Calculations on vanadium (V, which isn't a vacancy) on Ca's site in CaF2 (Fm-3m) with DFT-r2SCAN yield a distance from the V atom to its nearest neighbour, F (charge +3) of 1.84 Å, a displacement of the V atom from the lattice site (charge +3) of 0.01 Å, a distance from the V atom to its nearest neighbour, F (charge +2) of 1.97 Å, a displacement of the V atom from the lattice site (charge +2) of 0.01 Å, a distance from the V atom to its nearest neighbour, F (charge 0) of 2.18 Å and a displacement of the V atom from the lattice site (charge 0) of 0.00 Å.